LaYTaNbO₈ in P2, no. 3 by PBEsol => a 5.188 Å, b-axis length 5.547 Å, c 5.374 Å, D_calc 6.807 g/cm3, average nearest-neighbour interatomic distance 1.986 Å, conventional unit cell angle β 96.69 deg
InGaAsSb in Pmm2, no. 25, -2.4% biaxial strain in the (100) plane by PBEsol => a 4.371 Å, b-axis length 4.223 Å, c 5.977 Å, D_calc 5.738 g/cm3, average nearest-neighbour interatomic distance 2.561 Å, minimum distance from In to its nearest neighbors 2.611 Å